Computed values

1. Na16In4GeTe12 (I23), gap: HSE06, wavelength: 248, thickness: 500: r²SCAN with spin-orbit coupling, by independent particles and with the shift to HSE06's gap spread of the onset of absorption between polarisations with spin-orbit coupling 0.00 eV, absorption coefficient at 248 nm with spin-orbit coupling 87.83 per μm, limiting solar efficiency of a film 500 nm thick with spin-orbit coupling 28.0 %, electronic permittivity by independent particles with spin-orbit coupling 6.32